HSE06 on r2SCAN geometries gives the Frank partial of interstitial type in InAs [F-43m] (Burgers vector 1/3⟨111⟩, line along ⟨110⟩, fault plane (111), lowest core structure found, dipole array with cores 22 Å apart) (remark: this method missed its lab check; the cell has little or no gap, so it may not be converged; bands overlap or are partly filled) a highest occupied level relative to the bulk VBM, over both cores (bulk band gap 0.36 eV) of 0.50 eV and a LUMO energy above the bulk valence-band edge, both cores considered, with a bulk bandgap of 0.36 eV of 0.63 eV.